DFT results

Q: What does r2SCAN+rVV10 give for ordered KIn₀.₅Al₀.₅Sn₂ (Cc)?
A: The compression modulus is 38 GPa.

Task: estimate the HSE06 hybrid DFT result for Ba₃LaLu₂ScO₉ (I4mm).
Answer: calculated direct gap Eg^dir 3.85 eV

Task: estimate the r2SCAN+rVV10 result for InSnBi (P6₃/mmc).
Answer: D_calc 8.53 g/cm³, decomposition energy (negative if stable) 107 meV atom⁻¹, cohesive energy 2.81 eV atom⁻¹ and density of states at the Fermi energy 0.44 per eV per atom

Task: estimate the r2SCAN+rVV10 result for a CuInGe₂N₄(110) slab (I-4).
Answer: surface energy γ 2.00 J m-2